{"formula": "Si(100)-(2×1):H with one H bonded to each Si of every dimer", "case": "band of the antisymmetric C-H stretch of CH3 bonded to C (12 modes per cell) at the reacting site after the step Si-H* + Mo(NtBu)2(NMe2)2 → Si-Mo(NtBu)2(NMe2)* + HNMe2, in-plane cell area of 1.2 nm²", "xc": "GGA-PBEsol", "remark": "the product may have lower forms", "mean length of the bonds involved in the stretch [Å]": 1.103}
{"formula": "the gas-phase dissociative electron attachment e⁻ + Hf(NMe2)3(NSi2H6) → Hf(NMe2)3⁻ + NSi2H6", "xc": "PBE0-D3(BJ)//ωB97X-D3(BJ)", "remark": "not checked against measurements", "thermodynamic threshold (T = 0 K) [eV]": 4.90}
{"formula": "the gas-phase reaction Fe(iPr-amd)2 + NH3 → Fe(NH2)(iPr-amd) + HiPr-amd", "case": "iPr-amd: N,N'-diisopropylacetamidinato", "xc": "ωB97M-V//PBE0-D3(BJ)", "remark": "not checked against measurements", "Gibbs energy change on reaction at 700 K and 1 bar [kJ mol⁻¹]": 28}
{"formula": "hydroxylated (-111) surface of monoclinic ZrO2 with 4.5 bridging OH groups per nm²", "case": "surface Zr atom (bonded to 6 O, and to Cl of the adsorbate; 1.5 Å below the adsorbate-free surface's top heavy atom; one of 2 alike) beside intact adsorbed SiHCl3, areal coverage of 0.75 per square nanometer", "xc": "r2SCAN on r2SCAN+rVV10 geometries", "remark": "at best metastable, as a reacted form is lower; a bond of the surface opens", "ground-state partial charge on Zr from Bader analysis [e]": 2.64, "Zr Bader charge (core-hole state, incl. hole charge) [e]": 2.68, "difference between the highest and lowest initial-state Zr 3d5/2 shifts of like atoms [eV]": 0.11}
{"formula": "aqueous cleavage of the Hf-O bond of Hf(OH)3-OTi(OH)3 (a cluster model of doped or mixed HfO2) by F⁻", "case": "explicit solvation by 3 further H2O, 1 mol dm⁻³ etchant, mechanism in which the metal first coordinates the new ligand", "xc": "ωB97M-V/SMD//B3LYP-D4", "remark": "this method missed its lab check; the metal has fewer neighbors than in many solids, so may react far more easily than its film; the metal may hold too few waters; ωB97M-V's barriers on metals are below measured ones; forms with a further bridge, which can be much lower, were left out", "continuum solvation contribution to ΔG‡ at 25 °C [kJ mol⁻¹]": -5.2, "zero-point component ΔE_ZPE of the Gibbs activation energy at 25 °C [kJ mol⁻¹]": 0.9, "thermal contribution to the activation enthalpy (excluding zero-point energy) at 25 °C [kJ mol⁻¹]": -2.9, "entropy correction (-TΔS) to the Gibbs activation energy at 25 °C [kJ mol⁻¹]": 5.8}
{"formula": "adsorbate-free Al(111) surface", "case": "ordered monolayer of the carboxylic acid C3H6O2 (R-COOH → RCOO* + ½ H2, R = ethyl), Γ = 4.15 molecules nm⁻², 2/cell", "xc": "optB88-vdW on rev-vdW-DF2 geometries", "remark": "not checked against measurements; noisy by about 0.05 eV", "bare-substrate work function [eV]": 4.21}
{"formula": "*Ru(CO)4 → *Ru(CO)3 + *CO on Ru(0001) (CO precoverage 3.9 nm⁻²)", "case": "in-plane cell area 1.02 nm²", "xc": "r2SCAN+rVV10//rev-vdW-DF2", "remark": "the same calculation in rev-vdW-DF2 missed its lab check on clean surfaces' barriers; a ligand is bound by another atom than usual; an adsorbed state may be short-lived; the barrier may be far too high, as the top wasn't joined to the reactant; no saddle, as the path falls straight to the products", "Ea along the proposed path (from the adsorbed reactant) [eV]": 0.41}
{"formula": "amorphous Al2O3 on amorphous InGaZn4O7", "case": "O atom (bonded to 1 H at 0.97 Å, 2 Al at 1.90 to 1.92 Å and 1 Zn at 2.22 Å; bonded to the added H; 0.4 Å into the amorphous Al2O3 from the interface) at N on O's site with added H (charge +5; spin moment 1 μB; 1.1 Å into the amorphous InGaZn4O7 from the interface) in a stack", "xc": "r2SCAN ΔSCF on HSE06 geometries", "remark": "atoms' shifts narrowly missed their lab check; one small model of the interface; the mean of any spin-split line; includes a wider rearrangement of the stack; atoms move off their sites", "core-level shift (CLS) of O 1s from its mean binding energy inside the pristine (defect-free) amorphous Al2O3 [eV]": 2.57}